1. Zn diffusion along the Σ11 (113)[1-10] symmetric tilt grain boundary in fcc Ir: GGA-PBEsol (remark: the same calculation in r2SCAN missed its lab check) segregation energy relative to the most stable site in bulk Ir (negative = favourable) -0.26 eV